Simulation summary

Task: estimate the r2SCAN, with independent particles result for ScIrO4 (space group P2/c) (gap: HSE06, wavelength: 248, period: 100, width: 30, height: 150).
Answer: film's refractive index n at 248 nm 2.44 and film's extinction coefficient k at 248 nm 0.63

Q: What does r2SCAN, with independent particles give for MgNiTe2 (space group P-3m1) (gap: own, wavelength: 248, period: 100, width: 30, height: 150)?
A: The film's refractive index n at 248 nm is 2.76 and the film's extinction coefficient k at 248 nm is 2.16.

Q: What does PBEsol with the gap of HSE06, with independent particles give for tetragonal PbTiO3 (space group P4mm) (gap: HSE06, wavelength: 248, period: 100, width: 30, height: 150)?
A: The film's refractive index n at 248 nm is 3.58 and the film's extinction coefficient k at 248 nm is 0.84.

Q: What does r2SCAN with the gap of HSE06, with independent particles give for 1T-titanium disulphide (space group P-3m1) (gap: HSE06, wavelength: 248, period: 100, width: 30, height: 150)?
A: The film's refractive index n at 248 nm is 2.68 and the film's extinction coefficient k at 248 nm is 2.12.

Task: estimate the r2SCAN, with independent particles result for rhombohedral arsenic (gap: HSE06, wavelength: 248, period: 100, width: 30, height: 150).
Answer: film's refractive index n at 248 nm 1.06 and film's extinction coefficient k at 248 nm 2.71

Q: What does PBEsol, with independent particles give for Y2Zn17 (space group R-3m) (gap: HSE06, wavelength: 248, period: 100, width: 30, height: 150)?
A: The film's refractive index n at 248 nm is 0.82 and the film's extinction coefficient k at 248 nm is 2.89.

Q: What does r2SCAN+U, with independent particles give for DyFeO3 (space group Pnma) (gap: own, wavelength: 248, period: 100, width: 30, height: 150)?
A: The film's refractive index n at 248 nm is 1.98 and the film's extinction coefficient k at 248 nm is 0.80.

Q: What does PBEsol, with independent particles give for La2ZnSnBi3 (space group P-4m2) (gap: HSE06, wavelength: 248, period: 100, width: 30, height: 150)?
A: The film's refractive index n at 248 nm is 1.29 and the film's extinction coefficient k at 248 nm is 2.67.

Q: What does r2SCAN with the gap of VASP's r2SCAN, with independent particles give for La2ZnFeO6 (space group R-3) (gap: own, wavelength: 248, period: 100, width: 30, height: 150)?
A: The film's refractive index n at 248 nm is 2.08 and the film's extinction coefficient k at 248 nm is 0.68.

Q: What does r2SCAN with the gap of VASP's r2SCAN, with independent particles give for Ca2SnIrO6 (space group P21/c) (gap: own, wavelength: 248, period: 100, width: 30, height: 150)?
A: The film's refractive index n at 248 nm is 2.57 and the film's extinction coefficient k at 248 nm is 0.65.

Q: What does PBEsol, with independent particles give for Y2Fe2Si2C (space group C2/m) (gap: HSE06, wavelength: 248, period: 100, width: 30, height: 150)?
A: The film's refractive index n at 248 nm is 2.26 and the film's extinction coefficient k at 248 nm is 2.09.